Calculated properties

Au2Zn2In (I4/mmm) by DFT (r2SCAN) => average Au Bader charge -0.79 e, average Zn Bader charge 0.43 e, average In Bader charge 0.73 e
CaMg7 (P-6m2) by DFT (r2SCAN) => average Ca Bader charge 1.16 e, average Mg Bader charge -0.17 e
Ti6MnIr5 (Cmmm) by DFT (r2SCAN) => average Ti Bader charge 1.50 e, average Mn Bader charge -0.49 e, average Ir Bader charge -1.70 e
C3H10Cl2N2O4 (P-1) by r²SCAN+rVV10 => average C Bader charge 0.27 e, average H Bader charge 0.18 e, average O Bader charge -1.06 e, average N Bader charge -0.73 e, average Cl Bader charge 1.54 e
TiS (titanium monosulfide) (P-6m2) by DFT (r2SCAN) => average Ti Bader charge 1.36 e, average S Bader charge -1.36 e
TiVMoCo (F-43m) by DFT (r2SCAN) => average Ti Bader charge 1.23 e, average V Bader charge 0.76 e, average Mo Bader charge -0.90 e, average Co Bader charge -1.08 e
AgTiWO6 (C2/c) by DFT (r2SCAN) => average Ag Bader charge 1.16 e, average Ti Bader charge 2.33 e, average W Bader charge 3.12 e, average O Bader charge -1.10 e
Cs2CuAsO4 (P2_1/m) by DFT (r2SCAN) => average Cs Bader charge 0.87 e, average Cu Bader charge 0.57 e, average As Bader charge 2.73 e, average O Bader charge -1.26 e
Pd2RhSb (F-43m) by DFT (r2SCAN) => average Pd Bader charge -0.17 e, average Rh Bader charge -0.25 e, average Sb Bader charge 0.60 e
TlAsH2Cl8 (P-1) by r²SCAN+rVV10 => average Tl Bader charge 1.39 e, average As Bader charge 1.35 e, average H Bader charge 0.42 e, average Cl Bader charge -0.45 e
C5H6CoO4 (P2/c) by r²SCAN+rVV10 => average Co Bader charge 1.39 e, average H Bader charge 0.05 e, average C Bader charge 0.66 e, average O Bader charge -1.26 e
Y2MnIr3Ge4 (P-4m2) by DFT (r2SCAN) => average Y Bader charge 1.80 e, average Mn Bader charge 0.60 e, average Ir Bader charge -1.43 e, average Ge Bader charge 0.02 e
quadruple perovskite HoCu3Mn4O12 by r²SCAN+U => average Ho Bader charge 2.22 e, average Cu Bader charge 1.22 e, average Mn Bader charge 1.98 e, average O Bader charge -1.15 e
Zr6InBi2 (P-62m) by DFT (r2SCAN) => average Zr Bader charge 0.90 e, average In Bader charge -1.90 e, average Bi Bader charge -1.75 e
Mn(HF2)2 (Fddd) by r²SCAN+U => average Mn Bader charge 1.70 e, average H Bader charge 0.74 e, average F Bader charge -0.80 e
Rh2Pt2Cu (C2/m) by DFT (r2SCAN) => average Rh Bader charge 0.10 e, average Pt Bader charge -0.28 e, average Cu Bader charge 0.36 e